Simulation summary

LDA run on GeSb2S2Te2, sheet, +1.6% biaxial strain in its plane (remark: without LO-TO splitting) finished: top zone-centre optical mode = 239 cm⁻¹